TASK on r2SCAN geometries gives MgZnO2(Pmc21):Ce_Mg 12.5%, 2.6×10²¹ cm⁻³ (ordered alloy, periodic array of neutral dopants, at the undoped r2SCAN lattice, no spin-orbit coupling) (remark: not checked against measurements) a mean energy of the minority-spin Ce f level in the conduction band (above the valence band edge) of 6.69 eV, a bottom of the minority-spin Ce f level in the conduction band (above the valence band edge) of 5.88 eV, a top of the minority-spin Ce f level in the conduction band (above the valence band edge) of 8.61 eV, a filling of the minority-spin Ce f level in the conduction band of 0.0 % and a share on Ce of the minority-spin Ce f level in the conduction band of 82 %.
TASK on r2SCAN geometries predicts that InGaZnO4 (R3m) with Ce on 11.1% of the In sites (1.4×10²¹ cm⁻³) (crystal with Ga and Zn in separate layers, periodic array of neutral dopants, at the undoped r2SCAN lattice, no spin-orbit coupling) (remark: not checked against measurements; dopant states pin the Fermi level, so the carrier count is an estimate) has a mean energy of the minority-spin Ce f level in the conduction band (above the valence band edge) of 5.28 eV, a bottom of the minority-spin Ce f level in the conduction band (above the valence band edge) of 5.10 eV, a top of the minority-spin Ce f level in the conduction band (above the valence band edge) of 5.59 eV, a filling of the minority-spin Ce f level in the conduction band of 0.0 % and a share on Ce of the minority-spin Ce f level in the conduction band of 92 %.